DFT results

| formula | system | method | remark | core-level In 3d binding-energy shift (relative to its element's mean in the defect-free film) [eV] |
|---|---|---|---|---|
| non-crystalline In–Ga–Zn oxide with [In]:[Ga]:[Zn] = 5:1:3 | In atom (neighbours O at 2.15, 2.15, 2.17, 2.21, 2.22 and 2.44 Å; nearest metal In at 3.24 Å; 2.68 Å from the defect) at interstitial H (charge +1; as a hydroxyl; nearest metals Zn at 2.3 Å, In at 2.6 Å, In at 2.7 Å, In at 2.7 Å and Zn at 3.0 Å) | LAK ΔSCF on r2SCAN geometries | not checked against measurements; a learned potential made the glass; without the cell's charged background, about 0.2 eV higher per unit of positive charge | 0.30 |